DFT results

In6AsN5 (P31m) / DFT-r2SCAN / E_form -0.06 eV atom⁻¹
Cu2GeTe4Zn (Aem2, No. 39) / DFT-PBEsol / E_form -0.11 eV atom⁻¹
Cu2CdSnS4 (copper cadmium tin sulfide) (Ama2, No. 40) / DFT-r2SCAN / E_form -0.44 eV atom⁻¹
Re4S2Se3Te3 (Pm, No. 6) / DFT (LDA) (remark: doubtful: it includes the strain energy of another functional's geometry) / E_form -0.20 eV atom⁻¹
C10H8Br2Cl2N2Pt (P-1) / HSE06+D3(BJ) / E_form -0.12 eV atom⁻¹
Mn4PbSi3Sr2 (Amm2, No. 38) / PET-OMat-S (machine-learned potential) / E_form -0.19 eV atom⁻¹
AsKNaRb (P63mc, No. 186) / DFT-r2SCAN / E_form -0.49 eV atom⁻¹
Br6CdSn (P3, No. 143) / DFT-r2SCAN / E_form -0.90 eV atom⁻¹
Ag2AlAu (P4/mmm, No. 123) / DFT-PBEsol / E_form -0.09 eV atom⁻¹
LiSbSr (P63/mmc, No. 194) / DFT-PBEsol / E_form -0.96 eV atom⁻¹
CaFeP2Ru (I-4m2, No. 119) / TM / E_form -0.84 eV atom⁻¹
CoH6LiNa2 (P-3m1, No. 164) / DFT (LDA) / E_form -0.42 eV atom⁻¹
As6BIn5 (Pm, No. 6) / r²SCAN+rVV10 (remark: doubtful: it includes the strain energy of another functional's geometry) / E_form -0.16 eV atom⁻¹
NaC (sodium carbide) (I41/acd, No. 142) / DFT-r2SCAN / E_form 0.05 eV atom⁻¹; vs experiment: formation enthalpy = 17.16 kJ/mol for Na2C2 (298 K)
Ga2SeTe (P3m1, No. 156) / rev-vdW-DF2 / E_form -0.42 eV atom⁻¹
C2PtV5 (Immm, No. 71) / r²SCAN+SOC (remark: doubtful: it includes the strain energy of another functional's geometry) / E_form -0.53 eV atom⁻¹
IrPTe (Pmn21, No. 31) / optB88-vdW / E_form -0.35 eV atom⁻¹
Ta5W3 (Im-3m, No. 229) / r²SCAN-L / E_form -0.06 eV atom⁻¹
Hf2Mo (C2/m, No. 12) / DFT-HSE06 / E_form -0.02 eV atom⁻¹
AlCu6 (C2/m, No. 12) / DFT-PBEsol / E_form -0.08 eV atom⁻¹
B4CoNi7 (Amm2, No. 38) / SOGGA (remark: doubtful: it includes the strain energy of another functional's geometry) / E_form -0.38 eV atom⁻¹
Cu4PtTi5 (P4/mmm, No. 123) / DFT-r2SCAN / E_form -0.25 eV atom⁻¹
AgBaLaSe3 (P21/m, No. 11) / WC (remark: doubtful: it includes the strain energy of another functional's geometry) / E_form -1.58 eV atom⁻¹
CuIn2SbSe2 (I-4m2, No. 119) / DFT-PBEsol / E_form -0.24 eV atom⁻¹